DFT results

| crystal | case | functional | remark | result |
|---|---|---|---|---|
| decomposition of surface-bound MoO2I2 to surface-bound MoO2I and I on Mo(321) with 16.2 coadsorbed B atoms per nm² | 1.11 nm² cell | harmonic transition-state theory on RPBE//rev-vdW-DF2 | it may split as it lands; the search may have missed a lower arrangement of the layer; no saddle was found on the path; may be too fast, as any rise to the separated fragments isn't counted | log10 of the rate constant of the forward reaction in s⁻¹ at 200 °C 13.0; log10 of the rate constant of the forward reaction in s⁻¹ at 300 °C 13.1; log10 of the rate constant of the forward reaction in s⁻¹ at 400 °C 13.1 |
| decomposition of surface-bound CH3CH2I to surface-bound C2H5 and I on Ru(0001) already carrying 4.9 I adatoms per nm² | 1.02 nm² cell | harmonic transition-state theory on RPBE//rev-vdW-DF2 | further bonds break past the saddle; the reactant is unbound in this method, so this means little | log10 of the rate constant of the forward reaction in s⁻¹ at 200 °C 7.1; log10 of the rate constant of the forward reaction in s⁻¹ at 300 °C 8.0; log10 of the rate constant of the forward reaction in s⁻¹ at 400 °C 8.7 |
| reaction Me-amd* → CH3NC(CH3)NCH2* + H* on Al/Cu-terminated η2-CuAl(001) (axes b < c < a) | Me-amd: N,N'-dimethylacetamidinate | harmonic transition-state theory on rev-vdW-DF2 | this method missed its lab check on barriers | log10 of the rate constant of the forward reaction in s⁻¹ at 200 °C -3.4; log10 of the rate constant of the forward reaction in s⁻¹ at 300 °C -0.6; log10 of the rate constant of the forward reaction in s⁻¹ at 400 °C 1.3; log10 of the reverse rate constant in s⁻¹ at 300 °C, per site at unit coverages 0.2 |
| surface reaction PH2_ads → PH_ads + H_ads on single-crystal Rh(100) | - | harmonic transition-state theory on r2SCAN+rVV10//rev-vdW-DF2 | the same calculation in rev-vdW-DF2 missed its lab check on barriers; the saddle is mainly another motion than the bond's breaking | log10 of the rate constant of the forward reaction in s⁻¹ at 200 °C 12.4; log10 of the rate constant of the forward reaction in s⁻¹ at 300 °C 12.4; log10 of the rate constant of the forward reaction in s⁻¹ at 400 °C 12.4; log10 of the reverse rate constant in s⁻¹ at 300 °C, per site at unit coverages -2.2 |
| CHOH* → CH* + OH* on Ir(100) | - | harmonic transition-state theory on optB88-vdW//rev-vdW-DF2 | the same calculation in rev-vdW-DF2 missed its lab check on barriers | log10 of the rate constant of the forward reaction in s⁻¹ at 200 °C 8.2; log10 of the rate constant of the forward reaction in s⁻¹ at 300 °C 8.9; log10 of the rate constant of the forward reaction in s⁻¹ at 400 °C 9.5; log10 of the reverse rate constant in s⁻¹ at 300 °C, per site at unit coverages 1.9 |
| carbon-depositing step CH3C(C)(CH2)NH2* → CH3C(CH2)NH2* + C* on the (111) face of platinum | - | harmonic transition-state theory on optB88-vdW//rev-vdW-DF2 | the same calculation in rev-vdW-DF2 missed its lab check on barriers | log10 of the rate constant of the forward reaction in s⁻¹ at 200 °C 8.6; log10 of the rate constant of the forward reaction in s⁻¹ at 300 °C 9.6; log10 of the rate constant of the forward reaction in s⁻¹ at 400 °C 10.3; log10 of the reverse rate constant in s⁻¹ at 300 °C, per site at unit coverages 5.2 |
| Al(CH3CH(CH2)CH3)(CH3O)* -> Al(CH3O)* + CH3CH(CH2)CH3* on D023-ZrAl3(110), Al terminated | - | harmonic transition-state theory on optB88-vdW//rev-vdW-DF2 | the same calculation in rev-vdW-DF2 missed its lab check on barriers | log10 of the rate constant of the forward reaction in s⁻¹ at 200 °C 3.0; log10 of the rate constant of the forward reaction in s⁻¹ at 300 °C 4.8; log10 of the rate constant of the forward reaction in s⁻¹ at 400 °C 6.0; log10 of the reverse rate constant in s⁻¹ at 300 °C, per site at unit coverages 11.2 |